Computed values

- bare W(110), reaction Hf(MeCp)2Me2 → C14H19Hf* + H* (by C-H scission; Hf(MeCp)2Me2 = dimethylbis(methylcyclopentadienyl)hafnium) at a full inhibitor layer of acetic acid (bound by AcOH → C2H3O2* + ½ H2; 7.4 per nm²), less one molecule per cell,, 1.48 nm² cell: optB88-vdW//r2SCAN+rVV10 (remark: not checked against measurements) transition-state energy (relative to the separated reactants) 2.11 eV, shift of the transition-state energy by the inhibitor (inhibited less uninhibited surface, each at its best site) 3.77 eV
- wurtzite CoO(0001) with 5.7 bridging OH per nm² (a model of cobalt's native oxide), inhibitor layer of trimethoxy(propyl)silane (bound by Si(nPr)(OMe)3 + H* → SiC5H13O2* + CH4O), 1.40 nm² cell, 0.7 molecules per nm²: r2SCAN+rVV10 highest occupied level of the slab (relative to vacuum) -4.24 eV, lowest unoccupied level of the slab (relative to vacuum) -3.29 eV
- bare Cu(100) surface, reaction Ru(tmm)(CO)3 → Ru(tmm)(CO)2* + CO* (Ru(tmm)(CO)3 = tricarbonyl(trimethylenemethane)ruthenium) at a full inhibitor layer of butanethiol (bound by BuSH → C4H9S* + ½ H2; 5.9 per nm²), less one molecule per cell,, 1.01 nm² cell, gas at 10 Pa: transition-state theory on rev-vdW-DF2//r2SCAN+rVV10 (remark: not checked against measurements; the reference layer relaxed to a lower form; with estimated vibrations) Arrhenius activation energy of the reaction from the adsorbed state (250 °C) 1.75 eV, log10 of the rate constant of the reaction from the adsorbed state in s⁻¹ (250 °C) -4.1, log10 of the forward rate per site in s⁻¹, ignoring the reverse reaction (250 °C) -15.4
- TiN(111) + 1 ML O (next-layer N sites) + 1/3 ML H (on O), dicarbonyl(cyclopentadienyl)cobalt adsorbed, 0.93 nm² cell: r2SCAN+rVV10 (remark: not checked against measurements) molecular adsorption energy (negative if bound) -0.98 eV
- amorphous MoO3 with 4.1 OH per nm² (a model of molybdenum's native oxide), carrying the product of O-H* + Ru(tmm)(CO)3 → O-Ru(CO)3(tmm·H)*, reaction Ru(CO)3(tmm·H)* + H2 → Ru(CO)2(tmm·H)(H2)* + CO, 1.46 nm² cell, gas at 10 Pa: transition-state theory on HSE06-D3(BJ)//r2SCAN+rVV10 (remark: not checked against measurements; one patch of a glass that a learned potential made; the ligand could probably leave far faster unaided; with estimated vibrations) log10 of the net rate per site in s⁻¹, ignoring competing reactions (150 °C) -9.9, log10 of the net rate per site in s⁻¹, ignoring competing reactions (250 °C) -6.9, log10 of the net rate per site in s⁻¹, ignoring competing reactions (350 °C) -4.8, log10 of the net rate per site in s⁻¹, ignoring competing reactions (450 °C) -3.3
- amorphous SiO2 with 4.1 OH per nm², reaction [C2H3O2]* + RuCpEt(CO)2 → [C2H3O2]Ru(C5H5)Et(CO)* + CO (RuCpEt(CO)2 = dicarbonyl(cyclopentadienyl)(ethyl)ruthenium) at a full inhibitor layer of acetic acid (bound by AcOH + OH* → C2H3O2* + H2O; 3.4 per nm²), 1.45 nm² cell: rev-vdW-DF2//r2SCAN+rVV10 (remark: not checked against measurements; an unconfirmed saddle; one patch of a glass that a learned potential made; the slab has a lower form) transition-state energy (relative to the separated reactants) 1.81 eV, activation barrier (from the adsorbed state) 2.47 eV
- a-HfO2 with a surface OH coverage of 6.7 per nm², reaction C6H4N3* + H* → benzotriazole at a full inhibitor layer of benzotriazole (bound by benzotriazole + OH* → C6H4N3* + H2O; 4.2 per nm²), 1.19 nm² cell: r2SCAN+rVV10 (remark: one patch of a glass that a learned potential made) Bader charge of the reacting Hf atom at the transition state 2.67 e, Bader charge of the reacting O atom at the transition state -1.32 e, Bader charge of the reacting H atom at the transition state 0.59 e
- β-Si3N4(0001) with 6.0 OH and 6.0 NH per nm², carrying the product of Mo(cht)(CO)3 → Mo(cht)(CO)2* + CO, reaction Mo(cht)(CO)2* + H2 → Mo(cht)(CO)(H2)* + CO, 1.50 nm² cell: ωB97M-V//r2SCAN+rVV10 (remark: not checked against measurements; a lower path may exist; the precursor's own reaction is doubtful; the slab has a lower form) activation barrier (from the adsorbed state) 1.43 eV, transition-state energy (relative to the separated reactants) 1.34 eV